Calculated properties

[r²SCAN on r²SCAN+rVV10 geometries] bare AlN(101̄0) surface, surface N atom (bonded to 3 Al, and to Hf of the adsorbate; 0.2 Å above the adsorbate-free surface's top heavy atom) beside adsorbed HfCp(NMe2)3 (with a ligand detached from its metal), adsorbed at an areal density of 0.59/nm² (remark: partly dissociated, with a bond stretched by over 18%; at best metastable, as a reacted form is lower): atoms-in-molecules (AIM) charge on N in the ground state = -2.19 e, N Bader charge (core-hole state, incl. hole charge) = -1.67 e